Simulation summary

Q: What does r²SCAN+rVV10 give for a BaPd(010)/cubic TaN(100) stack?
A: The separation work is 0.86 J/m^2, the shortest distance across the interface is 2.83 Å and the contact potential difference Φ(BaPd) − Φ(TaN) is -0.94 eV.